Calculated properties

Q: What does r²SCAN+rVV10 give for Ca6P3N in R-3, rhombohedral (at a temperature of 300 K)?
A: The phononic part of the thermal conductivity for heat flow along the crystallographic a axis is 3.9 W/(m·K), the κph ∥ b is 3.9 W/(m·K) and the lattice thermal conductivity along [001] is 3.5 W/(m·K).